Computed values

With DFT (r2SCAN), we obtain for Au1 Co1 Ti6 [#139] a stiffness matrix element C33 of 156.8 GPa, a stiffness matrix element C44 of 79.56 GPa, a ν (Hill average) of 0.323, an aggregate compressional wave velocity V$_{P}$ of 5.474 km s⁻¹, a polycrystalline shear wave velocity of 2.801 km s⁻¹ and a Debye temperature from elastic constants of 371.3 K.

With HSE06+D3(BJ), we obtain for C4H9NO4Se [Pc] (remark: doubtful: the cell isn't fully relaxed) a CBM effective mass of 2.42 m_0.

With hybrid DFT (HSE06), we obtain for Cd4 S3 Se3 Sn2 [#8] (in the unit cell of Pb$_{4}$Sn$_{2}$S$_{3}$Se$_{3}$) (remark: doubtful: the cells may differ in a second way, such as a distortion that only some of them made, so their differences needn't come from the stated change) a theoretical min. direct gap of 1.305 eV.

Calculations on Ta2MoO6 [P-31m] with vdW-DF2 yield an average volume per atom of 12.6 Å3/atom.

Calculations on Cs2 F6 Mo1 [#164] with BLYP yield an average volume per atom of 20.6 Å3/atom.

Calculations on C1 N6 O1 [#62] (+1.5% (001) biaxial strain) with DFT (LDA) (remark: doubtful) yield a harmonic average of the effective mass of holes over crystal directions of 3.275 m_0.

Calculations on C1 Cr1 Fe2 Sn1 [#123] (+2% (001) biaxial strain) with MACE-MPA-0 (machine-learned potential) yield an average volume per atom of 12.3 Å3/atom.

With TPSSh, we obtain for Pb4Sn2STe5 [P3m1] a theoretical min. direct gap of 0.824 eV.

Calculations on In5AlP5Sb [P3m1] (-1% uniaxial strain along [1-100]) with vdW-DF2 yield a strain energy per atom of 0.634 meV/atom and a uniaxial stress σ (positive in tension) of -0.679 GPa.

Calculations on O4 Pb1 Pt1 [#109] with DFT (r2SCAN) yield an average volume per atom of 12.5 Å3/atom.

With DFT (r2SCAN), we obtain for Ag4Bi [C2/m] a near-Fermi-level density of states (DOS, window half-width ≈ 0.2 eV) of 0.257 states/eV per atom, a Hill-averaged shear modulus G$_{H}$ of 15.37 GPa, a Hill Young's modulus E$_{H}$ of 43.36 GPa, a ν (Hill average) of 0.411, an aggregate compressional wave velocity V$_{P}$ of 3.081 km s⁻¹ and a polycrystalline shear wave velocity of 1.198 km s⁻¹.

Calculations on F8 Sr1 Y2 [#123] with vdW-DF-C09 yield a formation energy of -4.29 eV/atom.